Simulation summary

[PET-MAD-S 1.6 (machine-learned potential)] CaZnAl in P-62m: Voigt–Reuss–Hill shear modulus = 36.31 GPa, polycrystalline Young's modulus (Hill) = 89.56 GPa, elastic constant C11 = 95.92 GPa, elastic constant C12 = 28.34 GPa, elastic constant C13 = 41.16 GPa, elastic constant C33 = 90.96 GPa
[DFT (PBEsol)] AgRbS in #187: Voigt–Reuss–Hill shear modulus = 19.44 GPa, polycrystalline Young's modulus (Hill) = 49.62 GPa, elastic constant C11 = 89.66 GPa, elastic constant C12 = 44.16 GPa, elastic constant C13 = 13.60 GPa
[SevenNet-0 (machine-learned potential)] CrGe₂ in #139: Voigt–Reuss–Hill shear modulus = 23.67 GPa, polycrystalline Young's modulus (Hill) = 64.94 GPa, elastic constant C11 = 105.7 GPa, elastic constant C12 = 64.50 GPa, elastic constant C13 = 73.39 GPa, elastic constant C33 = 135.0 GPa
[DFT (PBEsol)] ordered In₀.₄Ga₀.₄Al₀.₂Sb in #44: Voigt–Reuss–Hill shear modulus = 25.74 GPa, polycrystalline Young's modulus (Hill) = 65.45 GPa, Hill-averaged Poisson ratio = 0.271, empirically estimated Vickers hardness = 3.887 GPa, longitudinal sound speed in the polycrystalline material = 3.903 km s⁻¹, isotropic aggregate VS = 2.187 km s⁻¹
[PET-OMat-S (machine-learned potential)] AgAlMgNi in #216: Voigt–Reuss–Hill shear modulus = 39.04 GPa, polycrystalline Young's modulus (Hill) = 103.6 GPa, elastic constant C11 = 129.5 GPa, elastic constant C12 = 85.23 GPa, elastic constant C44 = 57.05 GPa, Hill-averaged Poisson ratio = 0.327
[PET-OMat-S (machine-learned potential)] In₂Lu₃YZn₂ in #115: Voigt–Reuss–Hill shear modulus = 27.34 GPa, polycrystalline Young's modulus (Hill) = 71.47 GPa, maximum zone-centre vibrational frequency of the computational cell = 169.9 cm-1, mixing energy relative to Y₂ZnIn and Lu₂ZnIn in the Fm3̄m structure = 1.169 meV atom⁻¹, Hill-averaged Poisson ratio = 0.307, longitudinal sound speed in the polycrystalline material = 3.390 km s⁻¹
[PET-OMAD-S (machine-learned potential)] TaPt in P4/nmm: Voigt–Reuss–Hill shear modulus = 78.93 GPa, polycrystalline Young's modulus (Hill) = 213.6 GPa, elastic constant C11 = 302.4 GPa, elastic constant C12 = 272.2 GPa, elastic constant C13 = 166.4 GPa, elastic constant C33 = 365.8 GPa
[SevenNet-l3i5 (machine-learned potential)] Cs₂F₅OSb in #107: Voigt–Reuss–Hill shear modulus = 4.98 GPa, polycrystalline Young's modulus (Hill) = 13.18 GPa, elastic constant C11 = 18.23 GPa, elastic constant C12 = 9.77 GPa, elastic constant C13 = 9.39 GPa, elastic constant C33 = 18.71 GPa
[MACE-MPA-0 (machine-learned potential)] SrAg3AlGa in P63/mmc: Voigt–Reuss–Hill shear modulus = 23.89 GPa, polycrystalline Young's modulus (Hill) = 62.34 GPa, maximum zone-centre vibrational frequency of the computational cell = 236.2 cm-1, mixing energy relative to SrAg₃Ga₂ and SrAg₃Al₂ in the P6/mmm structure = 0.780 meV atom⁻¹, Hill-averaged Poisson ratio = 0.305, longitudinal sound speed in the polycrystalline material = 3.613 km s⁻¹
[DFT (PBEsol)] Ba₃FInO₄ in #140: Voigt–Reuss–Hill shear modulus = 33.63 GPa, polycrystalline Young's modulus (Hill) = 87.82 GPa, elastic constant C11 = 110.2 GPa, elastic constant C12 = 55.35 GPa, elastic constant C13 = 51.95 GPa
[SevenNet-l3i5 (machine-learned potential)] TaZrMn4 in F-43m: Voigt–Reuss–Hill shear modulus = 32.69 GPa, polycrystalline Young's modulus (Hill) = 92.49 GPa, elastic constant C11 = 211.9 GPa, elastic constant C12 = 164.4 GPa, elastic constant C44 = 40.52 GPa, Hill-averaged Poisson ratio = 0.414
[DFT (PBEsol)] Al₂N₇Sc₃Y₂ in #166: Voigt–Reuss–Hill shear modulus = 129.3 GPa, polycrystalline Young's modulus (Hill) = 320.4 GPa, elastic constant C11 = 381.2 GPa, elastic constant C12 = 127.4 GPa, elastic constant C13 = 97.92 GPa, elastic constant C33 = 431.1 GPa